Calculations on randomly distributed substitutional Ni on Si sites in NiSi$_{2}$ in Fm$\bar{3}$m (c = 5.8/100 per lattice site, or 9% relative to Si sites only, static ions, directional average) with r2SCAN + Kubo-Greenwood on PBEsol geometries (remark: not checked against measurements; over 15% unsure, as the sampled cells differ) yield a ρ$_{0}$ of 55.3 μΩ-cm and a specific residual resistivity of the defects ρ$_{0}$/c of 9.5 μΩ cm per % of sites. With LDA + Kubo-Greenwood on PBEsol geometries, we obtain for randomly placed Si atoms on V sites in VSi2 in P6222 (3.2 per 100 lattice sites, or 10% of the V sites, atoms at rest, averaged over directions) (remark: not checked against measurements; the host has few or slow carriers, so it may be off severalfold) a ρ$_{0}$ of 152 μΩ-cm and a specific residual resistivity of the defects ρ$_{0}$/c of 48 μΩ cm per % of sites.